First-principles data

α-quartz SiO2 in No. 154, B_Si–Li_i pair, net charge 0 e by r²SCAN -> Bader charge on a single Si atom at 3.9 Å from the defect centre 3.23 e, Bader charge on a single O atom at 5.0 Å from the defect centre -1.61 e